Simulation summary

Crystal; System; Method; Remark; Result
SiI3N(C(CH3)(NCH(CH3)2))(CH(CH3)2) adsorbate on NiSi2(111) with silicon termination; -; rev-vdW-DF2; a lower, chelated state may have been missed; "longest C-C bond length within the adsorbate 1.53 Å; longest C-N bond length within the adsorbate 1.50 Å; N-Si bond length within the adsorbate 1.71 Å; longest Si-I bond length within the adsorbate 2.51 Å"
Ti(N(CH3)2)2Cp adsorbed on N/Ti-terminated TiN(100); -; rev-vdW-DF2; -; longest C-C bond length within the adsorbate 1.44 Å
TaCp(CO) adsorbed on Al-terminated Al3Ta(110); -; rev-vdW-DF2; -; "longest C-C bond length within the adsorbate 1.43 Å; C-O bond length within the adsorbate 1.36 Å"
Al(acac)I adsorbed on Al/Ir-terminated IrAl(110); acac: acetylacetonate; rev-vdW-DF2; -; "longest C-C bond length within the adsorbate 1.53 Å; longest Al-O bond length within the adsorbate 1.84 Å; longest C-O bond length within the adsorbate 1.48 Å; Al-I bond length within the adsorbate 2.66 Å"
cyclo-[CH(CH2CH3)CH2CH2CH2CH2] on Al-terminated RuAl(100); -; rev-vdW-DF2; -; longest C-C bond length within the adsorbate 1.55 Å
Si(CH3)3(N(C(CH3)(NCH(CH3)2))(CH(CH3)2)) adsorbed on Cu(111); -; rev-vdW-DF2; -; "longest C-C bond length within the adsorbate 1.53 Å; longest C-N bond length within the adsorbate 1.48 Å; N-Si bond length within the adsorbate 1.80 Å; longest Si-C bond length within the adsorbate 1.89 Å"
adsorbed CH3CH(CH3)CH2CH(CH3)CH3 on Ru(0001); -; rev-vdW-DF2; -; "longest C-C bond length within the adsorbate 1.54 Å; C-H bond length within the adsorbate 1.14 Å"
cyclo-[CH2CH2CH2CH2CHCH] on Al-terminated Al3Ti(110); -; rev-vdW-DF2; -; longest C-C bond length within the adsorbate 1.53 Å
Ni(acac)2 adsorbed on Al/Ni-terminated NiAl(110) precovered with 7.3 CH3 per nm²; 1.64 nm² cell, acac: acetylacetonate; rev-vdW-DF2; -; "longest C-C bond length within the adsorbate 1.51 Å; Ni-O bond length within the adsorbate 1.84 Å; C-O bond length within the adsorbate 1.28 Å"
cyclo[CH(SiH2)CHCHCHCH] adsorbed on Si-terminated hexagonal MoSi2(10-11); -; rev-vdW-DF2; -; longest C-C bond length within the adsorbate 1.55 Å
Ti(N(CH3)2)Cp adsorbed on Al-terminated γ-TiAl(110); -; rev-vdW-DF2; -; longest C-C bond length within the adsorbate 1.43 Å
adsorbed cyclo-CH(CH3)CH2CH2CH2CH2 on the (111) surface of platinum; -; rev-vdW-DF2; -; "longest C-C bond length within the adsorbate 1.55 Å; C-H bond length within the adsorbate 1.15 Å"